Simulation summary

r2SCAN+rVV10 gives a slab model of the monoclinic ZrO2 (011) surface (P21/c, free-standing, 8 cation layers) (bare slab, in-plane cell relaxed, areas from the unrelaxed cell) (remark: not checked against measurements) a cation-plane spacing d(1–2), numbered from the outermost plane, mean of top and bottom of 1.301 Å, a cation-plane spacing d(2–3), numbered from the outermost plane, mean of top and bottom of 2.260 Å, a cation-plane spacing d(3–4), numbered from the outermost plane, mean of top and bottom of 1.513 Å and a cation-plane spacing d(4–5), numbered from the outermost plane, mean of top and bottom of 2.178 Å. r2SCAN+rVV10 gives a free-standing Hf0.5Zr0.5O2 slab (parent phase: polar orthorhombic Pca21, orientation: (011), cation layers: 6) (polar axis along c, alternating Hf and Zr planes, clean surfaces) (remark: not checked against measurements; it may have no barrier to the lower form; only metastable) a cation sublattice layer spacing L1–L2 (L1 at the positive face of the polarization P) of 1.580 Å, a cation sublattice layer spacing L2–L3 (L1 at the positive face of the polarization P) of 1.856 Å, a cation sublattice layer spacing L3–L4 (L1 at the positive face of the polarization P) of 1.723 Å, a cation sublattice layer spacing L4–L5 (L1 at the positive face of the polarization P) of 1.967 Å and a cation sublattice layer spacing L5–L6 (L1 at the positive face of the polarization P) of 1.511 Å. r2SCAN+rVV10 predicts that a free-standing (112) film of 8 cation layers cut from tetragonal (P42/nmc) HfO2 (indexed on a 3.6 × 3.6 × 5.2 Å cell, 2×1 cell, bare) (remark: not checked against measurements; it may have no barrier to the lower form; only metastable) has a cation-plane spacing d(1–2), numbered from the outermost plane, mean of top and bottom of 1.518 Å, a cation-plane spacing d(2–3), numbered from the outermost plane, mean of top and bottom of 1.955 Å, a cation-plane spacing d(3–4), numbered from the outermost plane, mean of top and bottom of 1.781 Å and a cation-plane spacing d(4–5), numbered from the outermost plane, mean of top and bottom of 1.794 Å.